Calculated properties

InRh6U (P4/mmm); r2SCAN; L* (CIELAB colour): 83; a* coordinate in CIELAB color space: 1; b* coordinate in CIELAB colour space: -1; CIELAB chroma: 1
Cl6CsPuZn (P312); r2SCAN+rVV10; formation enthalpy: -2.07 eV/atom
C5H4O4N2 (P21); r2SCAN+rVV10; electron effective mass m*: 5.50 m0
CoHfPtZn (F-43m); r2SCAN; interband imaginary permittivity ε″ at 0.5 eV: 53; interband imaginary permittivity ε″ at 0.75 eV: 22; interband imaginary permittivity ε″ at 1 eV: 21; interband imaginary permittivity ε″ at 1.25 eV: 19; interband imaginary permittivity ε″ at 1.5 eV: 21; interband imaginary permittivity ε″ at 2 eV: 18
ordered MgHf0.5Ti0.5N2 (P2/m); GW (G0W0 from r2SCAN); calculated smallest direct gap: 1.67 eV; renormalisation factor Z at the valence-band maximum: 0.76; Z_CBM: 0.75; calculated band gap with SOC: 1.66 eV; calculated smallest same-k valence-to-conduction gap with SOC: 1.66 eV
NiPdSe (Pnma); r2SCAN; interband imaginary permittivity ε″ at 0.5 eV: 72; interband imaginary permittivity ε″ at 0.75 eV: 55; interband imaginary permittivity ε″ at 1 eV: 50; interband imaginary permittivity ε″ at 1.25 eV: 36; interband imaginary permittivity ε″ at 1.5 eV: 26; interband imaginary permittivity ε″ at 2 eV: 15
Ca2Cu4Ge4Y (Immm); r2SCAN; absorption cross section per unit volume of a small sphere in water from 400 to 700 nm: 16 μm²/μm³; absorption cross section per unit volume of a small sphere in water from 700 to 1350 nm: 8.4 μm²/μm³
C5H8O7P2S2 (C2/c); HSE06; calculated smallest direct gap: 4.27 eV; calculated band gap with SOC: 4.21 eV
AcN6TmW2 (C2/c); r2SCAN shifted to the HSE06 gap (remark: 4f levels left out); energy at which direct absorption first reaches 1 per micrometre: 3.46 eV; calculated absorption threshold measured from the band-gap energy: 0.20 eV; energy at which direct absorption first reaches 10 per micrometre: 3.68 eV; absorption coefficient at 589 nm from direct transitions: 0.00 per μm; ideal solar cell efficiency for a 0.5 μm thick absorber with direct absorption only: 1.3 %
Al2AsBi (I-42d); r2SCAN+rVV10 shifted to the HSE06 gap; real part of the refractive index at 589 nm with the electric field perpendicular to c: 3.96; n (E ∥ c, λ = 589 nm): 3.97
CeRb3Sc2Se6 (C2/m); r2SCAN+rVV10; electron effective mass along b: 0.78 m0; electron effective mass at 4° from the normal to the bc plane: 0.82 m0; m_e* at 4° from c: 1.0 m0
Fe3Pt4Ta2 (C2/m); r2SCAN; log-log slope of magnetic moment versus volume: 0.77; bulk modulus under hydrostatic loading: 227 GPa
AsNa3S4 (P-421c); r2SCAN; density-of-states mass of conduction electrons: 0.64 m0; effective density of states in the conduction band at room temperature: 1.3e+19 cm^-3; energy of the next conduction band above the lowest one: 0.89 eV; effective hole mass: 1.5 m0; density-of-states mass m_d* for holes: 2.3 m0; effective density of states at the valence band edge at room temperature: 8.7e+19 cm^-3
C18H20Cl6N2Si2 (P-1); r2SCAN+rVV10; electric field gradient (EFG) V_zz at nitrogen nuclei: -9.36 ×10²¹ V/m²; asymmetry parameter of the electric field gradient at N: 0.36; absolute value of eQV_zz/h at the nitrogen nucleus: 4.63 MHz; highest N NQR frequency: 3.88 MHz; electric field gradient (EFG) V_zz at silicon nuclei: -3.50 ×10²¹ V/m²; asymmetry parameter of the electric field gradient at Si: 0.49
BaBe2H6 (C2/c); r2SCAN; density-of-states mass of conduction electrons: 0.62 m0; effective density of states in the conduction band at room temperature: 1.2e+19 cm^-3; energy of the next conduction band above the lowest one: 0.87 eV; effective hole mass: 1.6 m0; density-of-states mass m_d* for holes: 2.9 m0; effective density of states at the valence band edge at room temperature: 1.3e+20 cm^-3
ordered Hf0.25Zr0.75Fe2 (R3m); r2SCAN + SOC; MAE per unit volume: 0.51 MJ/m³; magneto-crystalline anisotropy energy E_MCA: 0.071 meV per magnetic atom; magnetocrystalline anisotropy field μ₀H_A: 1.4 T; magnetic hardness parameter κ: 0.85; upper limit of the energy product: 177 kJ/m³; spin part of the magnetisation: 0.94 T
B4In2Ir5 (Cm); r2SCAN; C11: 400 GPa; C12: 133 GPa; C13: 140 GPa; C22: 286 GPa; C23: 159 GPa; C33: 395 GPa
Ag2HfS3 (C2/m); r2SCAN; E(VB) − E(VB−1): 0.09 eV
Se3SiSn (P-31m); r2SCAN+rVV10; real part of the dielectric function at 633 nm: 11; ε″(633 nm): 4.9
Sc12NbC7 (R-3); r2SCAN; L* (CIELAB colour): 70; a* coordinate in CIELAB color space: -2; b* coordinate in CIELAB colour space: 9; CIELAB chroma: 9
Ga3Y4Zn (Pmm2); r2SCAN; PDOS(E_F) of yttrium 4d orbitals per eV per atom of Y: 0.93; PDOS(E_F) of zinc 3d orbitals per eV per atom of Zn: 0.018; PDOS(E_F) of gallium 4s orbitals per eV per atom of Ga: 0.009; PDOS(E_F) of gallium 4p orbitals per eV per atom of Ga: 0.36
AgAuCaSc (P4mm); r2SCAN; ⟨V_Bader⟩(Ca): 14.6 Å^3; ⟨V_Bader⟩(Sc): 11.5 Å^3; ⟨V_Bader⟩(Ag): 30.1 Å^3; ⟨V_Bader⟩(Au): 31.3 Å^3
CoF3H (P21/c); HSE06; calculated electronic band gap: 5.08 eV
S2Se4Ta2Ti (P3m1); HSE06; largest absolute integrated magnetization in any Ta atomic sphere: 0.46 μ_B